Computed values

crystal & system & theory & result \\
\hline
TS of the ligand exchange TaH$_2$Cl$_3$(g) + SiH$_4$(g) → TaH$_3$Cl$_2$(g) + SiH$_3$Cl(g) & on the singlet potential energy surface & ωB97X-D3(BJ) & breaking Ta–Cl bond length 2.51 Å; Mayer bond order (MBO) of the Ta–Cl bond being broken 0.56; breaking Si–H bond length 1.76 Å; Mayer bond order (MBO) of the Si–H bond being broken 0.35; Ta-H distance (forming bond) 1.81 Å; Mayer bond order of the forming Ta-H bond 0.54 \\
insertion reaction Ta(CH$_3$)$_3$Cl$_2$ + SiF$_2$ → Ta(SiClF$_2$)(CH$_3$)$_3$Cl in the gas phase & - & ωB97X-D3(BJ) & interatomic distance of the former Ta–Cl bond in the product 3.57 Å; product Mayer bond order for the broken tantalum–chlorine bond 0.09; d(Ta–Si) of the new bond in the product 2.55 Å; MBO of the newly formed Ta–Si bond in the product 0.98; d(Si–Cl) of the new bond in the product 2.07 Å; MBO of the newly formed Si–Cl bond in the product 1.10 \\